DFT results

Crystal  Space group  Functional  Hole eff. mass (20° from a) [m_0]  Hole effective mass at 20° from the normal to the ab plane [m_0]  Effective hole mass parallel to b [m_0]
ReBr2Cl2  C2/m  r2SCAN+rVV10  2.3  2.9  5.0